First-principles data

Within r2SCAN, the (150) facet of PtLaSi₂ [Cmcm] is found to have a work function of 3.83 eV. Within PBEsol, the (101̄2) facet of Sc₃SeS₂ [P6₃/mmc] is found to have a work function of 2.99 eV. Within r2SCAN, the (011) facet of CuSc₃ [Pnma] is found to have a work function of 3.44 eV. Within r2SCAN, the (100) surface of SrCu3Si2 [C2/m] is found to have a work function of 3.39 eV.